| Crystal | Symmetry | System | Theory | Remark | Result |
|---|---|---|---|---|---|
| orthorhombic Ga2Pd2Ba3 (100) surface | Immm | 4.3 Å film | DFT (PBEsol) | - | N(E) within ~0.2 eV of EF 0.819 states/eV per atom |
| trigonal In2Ag3Au3 | P3m1 | - | r2SCAN meta-GGA | doubtful | N(E) within ~0.2 eV of EF 0.318 states/eV per atom |
| cubic SnInZn | F-43m | - | SCAN+rVV10 | doubtful | N(E) within ~0.2 eV of EF 0.459 states/eV per atom; Fermi-surface average of vF 11.64 10⁵ m/s |
| CoPt2Cu2 | R3m | - | r2SCAN meta-GGA | - | N(E) within ~0.2 eV of EF 0.574 states/eV per atom; spin polarization ratio near the Fermi energy -40.93 %; maximum site-projected spin moment 2.116 μB |
| GaSnBi | - | (110) film, about 12 Å thick, with In for the outermost Ga | HSE06 hybrid DFT | - | N(E) within ~0.2 eV of EF 0.405 states/eV per atom |
| tetragonal RuLaAsO (100) surface | P4/nmm | 8.2 Å film | HSE06 hybrid DFT | - | N(E) within ~0.2 eV of EF 0.237 states/eV per atom |
| Mn2Ga5 | P4/mbm | (100) surface, 4.3 Å film | DFT (PBEsol) | - | N(E) within ~0.2 eV of EF 0.625 states/eV per atom; maximum site-projected spin moment 2.104 μB |
| Sc3Ir2Cu | P4/mmm | - | r2SCAN meta-GGA | - | N(E) within ~0.2 eV of EF 0.393 states/eV per atom |
| tetragonal SnV8 | I4/mmm | - | DFT (PBEsol) | - | N(E) within ~0.2 eV of EF 1.194 states/eV per atom; G_Hill 66.64 GPa; isotropic Young's modulus in the Voigt–Reuss–Hill (VRH) scheme 177.9 GPa; c11 245.6 GPa; c12 156.3 GPa; c13 129.2 GPa |
| Pd4Cu3Ga2 | - | (10-10) film, about 7 Å thick (on the ordered crystal's own axes), with Ag for the outermost Cu | mTASK | - | N(E) within ~0.2 eV of EF 0.335 states/eV per atom |
| hexagonal Au6SrBa2 (10-10) surface | P6/mmm | 21.4 Å film | r2SCAN+SOC | - | N(E) within ~0.2 eV of EF 0.303 states/eV per atom |
| tetragonal NiRhFeMo | I-4m2 | - | DFT (PBEsol) | - | N(E) within ~0.2 eV of EF 0.746 states/eV per atom; Fermi-surface average of vF 3.418 10⁵ m/s; spin polarization ratio near the Fermi energy -11.18 %; G_Hill 117.9 GPa; isotropic Young's modulus in the Voigt–Reuss–Hill (VRH) scheme 306.7 GPa; c11 330.1 GPa |
| monoclinic Zn2Pd3Pt2 | C2/m | - | r2SCAN+SOC | - | N(E) within ~0.2 eV of EF 0.585 states/eV per atom |
| orthorhombic Mo2NbTa (010) surface | Cmm2 | 9.2 Å film | HSE06 hybrid DFT | - | N(E) within ~0.2 eV of EF 0.701 states/eV per atom |
| Pd3W | - | film with its surfaces parallel to the (100) planes, about 9 Å thick ({0001} on the underlying hexagonal axes), with Ni for the outermost Pd | r2SCAN meta-GGA | - | N(E) within ~0.2 eV of EF 0.827 states/eV per atom |
| tetragonal Au2CaSr2 | P4/mbm | - | HSE06 hybrid DFT | - | N(E) within ~0.2 eV of EF 0.546 states/eV per atom |
| orthorhombic SnZr2 (001) surface | Pnma | 9.1 Å film | r2SCAN meta-GGA | - | N(E) within ~0.2 eV of EF 1.004 states/eV per atom |
| rhombohedral NiBa2Ge | R3m | - | HSE06 hybrid DFT | - | N(E) within ~0.2 eV of EF 0.421 states/eV per atom; Fermi-surface average of vF 3.961 10⁵ m/s |
| monoclinic Ta3Zr2Ge4 (010) surface | P21/c | 6.9 Å film | BEEF-vdW | - | N(E) within ~0.2 eV of EF 0.712 states/eV per atom |
| orthorhombic In2RhLa (001) surface | Cmcm | 7.9 Å film | DFT (PBEsol) | - | N(E) within ~0.2 eV of EF 0.726 states/eV per atom |
| orthorhombic CuGe2As3 (100) surface | Imm2 | 7.9 Å film | r2SCAN meta-GGA | - | N(E) within ~0.2 eV of EF 0.179 states/eV per atom |
| hexagonal Bi3Au2 (0001) surface | P63/mmc | 13.3 Å film | DFT-LDA | doubtful | N(E) within ~0.2 eV of EF 0.601 states/eV per atom |
| hexagonal InNi3 (10-10) surface | P63/mmc | 4.6 Å film | BEEF-vdW | - | N(E) within ~0.2 eV of EF 1.226 states/eV per atom; spin polarization ratio near the Fermi energy -56.29 %; maximum site-projected spin moment 0.425 μB |
| tetragonal CoHf2N2 (001) surface | I4/mmm | 11.6 Å film | r2SCAN meta-GGA | - | N(E) within ~0.2 eV of EF 0.363 states/eV per atom |
| HfZr2Zn3 | P4/mmm | (110) surface, 9.3 Å film | SOGGA | - | N(E) within ~0.2 eV of EF 0.919 states/eV per atom |
| tetragonal AuPd3 (100) surface | I4/mmm | 9.8 Å film | HSE06 hybrid DFT | - | N(E) within ~0.2 eV of EF 0.785 states/eV per atom |
| B2 TcV | - | - | HSE06 hybrid DFT | - | N(E) within ~0.2 eV of EF 0.241 states/eV per atom; Fermi-surface average of vF 7.145 10⁵ m/s |
| tetragonal AlHf4P (100) surface | I422 | 13.1 Å film | HISS | - | N(E) within ~0.2 eV of EF 0.362 states/eV per atom |
| hexagonal Zn2Sr (11-20) surface | P6/mmm | 11.1 Å film | r2SCAN meta-GGA | - | N(E) within ~0.2 eV of EF 0.693 states/eV per atom |
| tetragonal Ga2Co3Fe (110) surface | P4/mmm | 4.0 Å film | HSE12s | doubtful: the cells may be in different spin or electronic states, so their differences needn't come from the stated change | N(E) within ~0.2 eV of EF 0.257 states/eV per atom; spin polarization ratio near the Fermi energy 28.42 % |
| rhombohedral AuPd2Ba (10-10) surface | R-3m | 5.3 Å film | r2SCAN meta-GGA | - | N(E) within ~0.2 eV of EF 0.370 states/eV per atom |
| tetragonal RuS | P4/nmm | - | vdW-DF2 | - | N(E) within ~0.2 eV of EF 0.337 states/eV per atom; Fermi-surface average of vF 4.629 10⁵ m/s |